Calculated properties

compound; symmetry; theory; remark; result
BiCuO3; R3c; HSE06; -; mean AM spin splitting at the HSE06 level 0.044 eV
Ba2HfNbTe6; P1; r²SCAN; -; computed min. direct gap 0.58 eV
Rb2NiSe3; P21/m; r²SCAN; -; volume 30 Å3/atom
(210) orthorhombic AgInS2 surface; -; r²SCAN; -; surface energy γ 0.5 J m⁻²
LiMnRh4Al6; P-3m1; r²SCAN; -; computed band gap 0.0 eV
KCuNiF6; F-43m; r2SCAN+U; -; volume 13 Å3/atom
(11-22) Th2AsON surface; P3m1; r2SCAN+rVV10; -; surface energy γ 1.5 J m⁻²
Y2CoSnO6; P21/m; r2SCAN+U+rVV10; -; net spin moment 0.0 μ_B/atom
YMgCu4; F-43m; revTPSS; -; E_f -0.2 eV atom⁻¹
SrCaMoO5; P21/c; r²SCAN; -; volume 14 Å3/atom
LaOsSi; P4/nmm; r2SCAN+rVV10; -; volume 21 Å3/atom
BiFeO3; R-3; HSE06; -; E_f -1.3 eV atom⁻¹
Cs3Na2Tl4Sn2; Immm; r²SCAN; -; volume 37 Å3/atom
Y3Ge; Cmcm; r²SCAN; -; E_f -0.6 eV atom⁻¹
(12-32) La3Th9Sb13Te3 surface; R3; r2SCAN+rVV10; may be polar; surface energy γ 1.1 J m⁻²
TaGa2Ge2; Pn-3m; r²SCAN; -; E_f 0.0 eV atom⁻¹